Task: estimate the r²SCAN result for scandium zirconium telluride (ScZr4Te8) in R-3m, No. 166.
Answer: heat of formation -1.12 eV per atom

Q: What does r²SCAN give for lanthanum thorium nitride (LaTh4N5) in I4/m, No. 87?
A: The minimum plasma energy over polarizations is 5.67 eV, the plasma frequency anisotropy ω_p,mid/ω_p,max along the principal axes is 0.94, the solar absorptivity of a planar surface is 37 %, the visible light transmittance of a film 10 nm thick is 81 %, the plasmonic quality factor −ε_1/ε_2 at 633 nm is 1.24 and the optical reflectivity at a wavelength of 633 nm is 57 %.

Task: estimate the r²SCAN result for La2SeF4 in R-3m, No. 166.
Answer: modulus of rigidity (G) 44 GPa and E-modulus 116 GPa

Task: estimate the r2SCAN+rVV10 result for CaNb6Sn6 in P6/mmm.
Answer: modulus of rigidity (G) 75 GPa and E-modulus 186 GPa

Task: estimate the r²SCAN result for the (100) face of vanadium(IV) oxide in C2, No. 5.
Answer: E_surf 0.82 J/m²

Q: What does r²SCAN give for the (100) face of yttrium nickelate in Pnma, No. 62?
A: The E_surf is 1.59 J/m².

Q: What does Boltzmann equation in PET-MAD, on a structure that the potential relaxed and DFT didn't give for barium tantalum oxide (BaTa4O6) in P4/mmm, No. 123 (temperature: 300) (remark: without scattering by electrons; metallic, and in good metals electrons carry most of the heat; the lattice part leaves out scattering by electrons, so may be too high)?
A: The average κ_L at room temperature (MLIP, BTE) is 10.90 W/m-K, the MLIP-BTE lattice thermal conductivity κ_L in the best-conducting direction at room temperature is 13.01 W/m-K, the smallest principal value of the MLIP-based BTE lattice thermal conductivity tensor at room temperature is 6.67 W/m-K, the MLIP-based Boltzmann-transport lattice thermal conductivity anisotropy (highest/lowest direction) at room temperature is 1.95, the average isotopically pure lattice thermal conductivity at room temperature (BTE, machine-learning potential) is 11.01 W/m-K and the a-axis lattice thermal conductivity at room temperature (BTE, machine-learned potential) is 13.01 W/m-K.

Q: What does r2SCAN+U give for dicobalt diphosphate in P2_1/c, No. 14?
A: The D_calc is 4.09 g cm⁻³ and the E_compound − E_competing phases is -15 meV per atom.

Task: estimate the r²SCAN result for Sr3CaO4 in I4/mmm.
Answer: heat of formation -3.02 eV per atom

Task: estimate the r²SCAN result for Hf4CoGa intermetallic in F-43m, No. 216.
Answer: magnetic moment 0.00 μ_B/atom

Q: What does r2SCAN, of the electrons alone, at long wavelengths give for calcium pyroniobate in C2/m, No. 12?
A: The Δn is 0.102 and the optical refractive index is 1.835.
In the lab, Ca2Nb2O7 (P21) shows a refractive index of 2.17 (single crystal, greatest principal value).

Q: What does r²SCAN give for the (001) face of Pr3AsSe2 in Immm, No. 71?
A: The electron work function is 2.49 eV.

Task: estimate the G0W0 from r2SCAN result for ordered Mg0.5Cd0.5 in Pmma, No. 51.
Answer: G0W0 electron lifetime at 2 eV 12.4 fs, mean free path for inelastic scattering of 2 eV electrons at the G0W0 level 17.4 nm, mean free path for inelastic scattering of 5 eV electrons at the G0W0 level 2.9 nm, τ_h at 2 eV (G₀W₀) 9.5 fs and inelastic scattering length of holes at 2 eV in the G0W0 approximation 12.7 nm

Q: What does r²SCAN give for titanium aluminum germanide (Ti2AlGe3) in Pmmn, No. 59?
A: The heat of formation is -0.44 eV per atom.

Q: What does Boltzmann equation in r2SCAN, with Hg's mass set to 45 give for mercuric molybdate in C2/c, No. 15 (temperature: 300, mass of: Hg, mass: 45.0)?
A: The relative coherence contribution to the lattice thermal conductivity at room temperature (BTE, r2SCAN, one element's mass changed) is 7.59 %, the four-phonon contribution to the total scattering rate of heat-carrying phonons at room temperature with one element's mass modified (BTE, r2SCAN) is 13.3 %, the κ-weighted median phonon MFP at room temperature with mass substitution on one element (Boltzmann transport, r2SCAN meta-GGA) is 15.7 nm, the BTE-calculated LTC along the a axis at room temperature using r2SCAN with one element assigned a different mass is 5.77 W/m-K, the phonon thermal conductivity along the b axis at room temperature from r²SCAN Boltzmann transport calculations with the mass of one atomic species modified is 1.89 W/m-K and the c-axis lattice thermal conductivity at room temperature from the Boltzmann transport equation in r2SCAN with the atomic mass of one element altered is 4.63 W/m-K.

Q: What does an optimally tuned hybrid (PBE-based, with a spin-orbit correction) give for ZrOSe in P2_13, No. 198?
A: The computed difference between the minimum direct gap and the fundamental gap with the optimally tuned hybrid functional is 0.70 eV.